Computed values

crystal; case; method; remark; result
low-density amorphous InGaZnO4 (5.24 g/cm³); "Zn atom (neighbours O at 1.88, 1.89 and 1.93 Å; nearest metal Ga at 3.07 Å; 2.64 Å from the defect) at an O vacancy (charge +2; the missing O was bonded to 1 In, 1 Ga and 1 Zn; nearest metals Ga at 2.4 Å, In at 2.5 Å, Zn at 2.6 Å, Ga at 2.8 Å and Zn at 3.3 Å)"; HSE06 on r2SCAN geometries; "such values missed their lab check; a learned potential made the glass"; "⁶⁷Zn NQCC (C_Q) 56.0 MHz; EFG tensor asymmetry 0.15"
amorphous In-Zn oxide (In:Zn = 1:5); "Zn atom (bonded to 4 O; 3.38 Å from the defect) at an O vacancy holding two H (charge 0; as two H on metals; the missing O was bonded to 2 In and 2 Zn; nearest metals Zn at 2.1 Å, Zn at 2.1 Å, In at 2.2 Å, In at 2.8 Å and Zn at 3.2 Å)"; LAK on r2SCAN geometries; "such values missed their lab check; a learned potential made the glass"; ⁶⁷Zn NQCC (C_Q) -18.6 MHz
amorphous In-Ga-Zn-O (In:Ga:Zn = 5:1:6); "Zn atom (bonded to 4 O; 2.80 Å from the defect) at an O vacancy holding two H (charge 0; as two H on metals; the missing O was bonded to 1 In and 2 Zn; nearest metals Zn at 1.9 Å, In at 2.1 Å, Zn at 2.1 Å, Zn at 2.8 Å and Zn at 3.0 Å)"; HSE06 on r2SCAN geometries; "such values missed their lab check; a learned potential made the glass; includes a lasting rearrangement of the glass"; ⁶⁷Zn NQCC (C_Q) 26.9 MHz
amorphous In-Zn oxide (In:Zn = 1:3); "Zn atom (bonded to 4 O; 3.89 Å from the defect) at interstitial H (charge -1; as a hydroxyl; nearest metals Zn at 2.4 Å, Zn at 2.4 Å, Zn at 2.7 Å, Zn at 2.8 Å and Zn at 2.9 Å)"; r²SCAN; "such values missed their lab check; a learned potential made the glass; it may ionize in a larger cell; metals trap two of the electrons, and in HSE06 such forms are almost never as stable as charge +1; includes a lasting rearrangement of the glass"; "⁶⁷Zn NQCC (C_Q) 22.9 MHz; EFG tensor asymmetry 0.77"
a-GaZnO (Ga:Zn = 1:5); "Zn atom (bonded to 4 O; 3.53 Å from the defect) at an O vacancy (charge 0; the missing O was bonded to 2 Ga and 1 Zn; nearest metals Ga at 1.6 Å, Ga at 1.8 Å, Zn at 2.5 Å, Zn at 3.0 Å and Zn at 3.4 Å)"; HSE06 on r2SCAN geometries; "such values missed their lab check; a learned potential made the glass"; ⁶⁷Zn NQCC (C_Q) -12.5 MHz
amorphous Ga-Zn oxide (Ga:Zn = 1:2); "Zn atom (bonded to 4 O; 2.44 Å from the defect) at an O vacancy holding one H (charge -1; as H on metal; the missing O was bonded to 1 Ga and 3 Zn; nearest metals Zn at 1.3 Å, Ga at 1.7 Å, Zn at 2.0 Å, Zn at 2.1 Å and Zn at 3.2 Å)"; LAK on r2SCAN geometries; "such values missed their lab check; a learned potential made the glass; it may ionize in a larger cell; metals trap two of the electrons, and in HSE06 such forms are almost never as stable as charge +1; the sign means little, as η is near 1"; ⁶⁷Zn NQCC (C_Q) -29.2 MHz
a-InZnO (In:Zn = 1:2); "Zn atom (bonded to 4 O; 2.74 Å from the defect) at an O vacancy (charge 0; the missing O was bonded to 2 In and 2 Zn; nearest metals Zn at 1.7 Å, In at 2.1 Å, In at 2.1 Å, Zn at 2.7 Å and Zn at 3.3 Å)"; LAK on r2SCAN geometries; "such values missed their lab check; a learned potential made the glass; it may ionize in a larger cell"; ⁶⁷Zn NQCC (C_Q) 26.8 MHz
amorphous In-Ga-Zn-O (In:Ga:Zn = 1:3:6); "Zn atom (neighbours O at 1.91, 1.96, 1.98 and 1.99 Å; nearest metal Zn at 2.71 Å; 2.54 Å from the defect) at interstitial H (charge +1; as a hydroxyl; nearest metals Zn at 2.5 Å, Zn at 2.5 Å, Zn at 2.6 Å, Ga at 3.1 Å and In at 3.6 Å)"; LAK on r2SCAN geometries; "such values missed their lab check; a learned potential made the glass; includes a lasting rearrangement of the glass"; "⁶⁷Zn NQCC (C_Q) 32.6 MHz; EFG tensor asymmetry 0.27"
amorphous In-Ga-Zn-O (In:Ga:Zn = 1:4:1); Zn atom (bonded to 4 O at 1.91 to 2.20 Å), melt-quench model no. 4, without defects; HSE06 on r2SCAN geometries; "such values missed their lab check; a learned potential made the glass"; ⁶⁷Zn NQCC (C_Q) 32.3 MHz
a-GaZnO (Ga:Zn = 1:1); "Zn atom (bonded to 4 O; 3.75 Å from the defect) at an O vacancy holding one H (charge -1; as H on metal; the missing O was bonded to 1 Ga and 3 Zn; nearest metals Zn at 1.7 Å, Ga at 1.7 Å, Zn at 1.8 Å, Zn at 2.1 Å and Zn at 3.7 Å)"; HSE06 on r2SCAN geometries; "such values missed their lab check; a learned potential made the glass; it may ionize in a larger cell; metals trap two of the electrons"; ⁶⁷Zn NQCC (C_Q) 33.4 MHz
a-InZnO (In:Zn = 2:1); "Zn atom (bonded to 4 O; 2.35 Å from the defect) at an O vacancy (charge 0; the missing O was bonded to 1 In and 3 Zn; nearest metals Zn at 1.9 Å, In at 2.2 Å, Zn at 2.3 Å, Zn at 2.3 Å and In at 3.3 Å)"; r²SCAN; "such values missed their lab check; a learned potential made the glass; includes a lasting rearrangement of the glass"; "⁶⁷Zn NQCC (C_Q) 23.3 MHz; EFG tensor asymmetry 0.47"
amorphous In-Ga-Zn oxide (In:Ga:Zn = 2:1:3); Zn atom (bonded to 4 O at 1.91 to 2.07 Å), defect-free, quenched sample 3; HSE06 on r2SCAN geometries; "such values missed their lab check; a learned potential made the glass; the sign means little, as η is near 1"; ⁶⁷Zn NQCC (C_Q) 19.3 MHz
amorphous In-Ga-Zn-O (In:Ga:Zn = 4:2:3); "Zn atom (bonded to 4 O; 3.59 Å from the defect) at an O vacancy (charge +2; the missing O was bonded to 4 In; nearest metals In at 2.3 Å, In at 2.5 Å, In at 2.6 Å, Zn at 3.2 Å and In at 3.4 Å)"; LAK on r2SCAN geometries; "such values missed their lab check; a learned potential made the glass"; ⁶⁷Zn NQCC (C_Q) -18.1 MHz
amorphous In-Ga-Zn-O (In:Ga:Zn = 2:1:2); "Zn atom (bonded to 4 O; 3.48 Å from the defect) at an O vacancy with one H 2.9 Å away (charge -1; as H on metal; the missing O was bonded to 2 Ga and 1 Zn; the metals nearest to the vacant site are In at 2.1 Å, In at 2.1 Å, Zn at 2.2 Å, Zn at 3.3 Å and Ga at 3.4 Å)"; r²SCAN; "such values missed their lab check; a learned potential made the glass; it may ionize in a larger cell; metals trap two of the electrons, and in HSE06 such forms are almost never as stable as charge +1; includes a lasting rearrangement of the glass"; "⁶⁷Zn NQCC (C_Q) 20.7 MHz; EFG tensor asymmetry 0.81"
amorphous In-Ga-Zn-O (In:Ga:Zn = 1:3:2); "Zn atom (bonded to 3 O and 1 H; to 4 O without the defect; 1.66 Å from the defect) at an O vacancy holding two H (charge 0; as two H on metals; the missing O was bonded to 2 Ga and 2 Zn; nearest metals Zn at 1.9 Å, Ga at 2.0 Å, Ga at 2.1 Å, Zn at 2.4 Å and Zn at 3.4 Å)"; LAK on r2SCAN geometries; "such values missed their lab check; a learned potential made the glass"; ⁶⁷Zn NQCC (C_Q) -17.3 MHz
amorphous In-Ga-Zn-O (In:Ga:Zn = 3:1:1); "Zn atom (bonded to 4 O; 2.54 Å from the defect) at interstitial H (charge +1; as a hydroxyl; nearest metals In at 2.4 Å, Zn at 2.5 Å, Zn at 2.6 Å, In at 2.6 Å and In at 2.6 Å)"; HSE06 on r2SCAN geometries; "such values missed their lab check; a learned potential made the glass"; ⁶⁷Zn NQCC (C_Q) 25.2 MHz
amorphous In-Ga-Zn-O (In:Ga:Zn = 1:1:4); "Zn atom (bonded to 4 O; 3.11 Å from the defect) at an O vacancy holding one H (charge +1; as H on metal; the missing O was bonded to 1 Ga and 2 Zn; nearest metals Ga at 1.8 Å, Zn at 2.1 Å, Zn at 2.8 Å, Zn at 3.2 Å and Zn at 3.3 Å)"; LAK on r2SCAN geometries; "such values missed their lab check; a learned potential made the glass"; ⁶⁷Zn NQCC (C_Q) 44.4 MHz
a-GaZnO (Ga:Zn = 2:1); Zn atom (bonded to 5 O at 1.95 to 2.36 Å), melt-quench model no. 3, without defects; r²SCAN; "such values missed their lab check; a learned potential made the glass"; "⁶⁷Zn NQCC (C_Q) -15.0 MHz; EFG tensor asymmetry 0.31"
amorphous In-Ga-Zn-O (In:Ga:Zn = 1:2:1); "Zn atom (bonded to 5 O; 3.98 Å from the defect) at interstitial H (charge -1; as H on metal; nearest metals Ga at 1.6 Å, Zn at 2.1 Å, In at 2.8 Å, Zn at 3.0 Å and Zn at 3.2 Å)"; HSE06 on r2SCAN geometries; "such values missed their lab check; a learned potential made the glass; usually not the lowest form at this charge"; ⁶⁷Zn NQCC (C_Q) -25.5 MHz